compound  symmetry  functional  result
MoYCa2O6  No. 12  r²SCAN+U  hole mass along the b-axis 5.0 mₑ; mh at 4° to [001] 5.8 mₑ; m* of holes at 4° from the normal to (100) 40 mₑ
MoVO2  No. 7  r²SCAN+U  mh at 2° to [001] 0.29 mₑ; hole mass along the b-axis 2.4 mₑ; m* of holes at 2° from the normal to (100) 6.0 mₑ
Ga2PdI8  No. 12  r²SCAN+rVV10  hole mass along the b-axis 0.62 mₑ; m* of holes at 2° from the normal to (100) 2.3 mₑ; mh at 2° to [001] 9.9 mₑ
C14H20N2O3S  No. 2  r²SCAN+rVV10  mh at 13° to [001] 11 mₑ
Ba2Ru3O8  C2/m  r²SCAN  effective mass of holes in the c direction 4.4 mₑ; hole mass along the b-axis 9.5 mₑ
NiLaN3  No. 12  r²SCAN  hole mass along an axis tilted 2° from [101] 0.39 mₑ; hole mass along an axis tilted 20° from [10−1] 1.9 mₑ; hole mass along the b-axis 3.8 mₑ
PuTeCl  P21/m  r²SCAN+rVV10  hole effective mass along a 0.98 mₑ; hole mass along the b-axis 1.4 mₑ
Nb2FeRuSb2  Pm  r²SCAN  m* of holes at 22° from the normal to (100) 0.82 mₑ; hole mass along the b-axis 0.94 mₑ; hole mass along an axis tilted 3° from [10−1] 1.1 mₑ
Ag2Rb2SiS4  No. 15  r²SCAN+rVV10  mh at 12° to [001] 2.3 mₑ; hole mass along the b-axis 5.3 mₑ; m* of holes at 12° from the normal to (100) 8.0 mₑ
BeRbCsI4  No. 11  r²SCAN+rVV10  hole mass along the b-axis 0.40 mₑ; m* of holes at 4° from the normal to (100) 28 mₑ; mh at 4° to [001] 33 mₑ
TiCsBr4  No. 15  r²SCAN+U+rVV10  effective mass of holes in the c direction 2.0 mₑ
Sr6ScCrB6O18  No. 148  r²SCAN+U  mh (∥ ab) 22 mₑ; effective mass of holes in the c direction 28 mₑ